Calculated properties

Task: estimate the LDA result for ordered Zr0.75Ti0.25S2 in R-3m.
Answer: TiS2–ZrS2 mixing energy (Fd-3m endmembers as reference) 11.68 meV/atom

Task: estimate the WC result for ordered Zr0.25Ti0.75S2 in R-3m (remark: doubtful: it includes the strain energy of another functional's geometry).
Answer: TiS2–ZrS2 mixing energy (Fd-3m endmembers as reference) 7.446 meV/atom

Task: estimate the SevenNet-0 (machine-learned potential) result for ZrTiS4 in Imma (remark: doubtful: the cell and its end members may not have kept one structure).
Answer: TiS2–ZrS2 mixing energy (Fd-3m endmembers as reference) 14.75 meV/atom